Computed values

compound  space group  system  theory  ionization energy [eV]
monoclinic Sr3ScSb3(100) slab  P21/c  SrSb-terminated, with Sr beneath, from the bulk band edges  r²SCAN+rVV10  4.26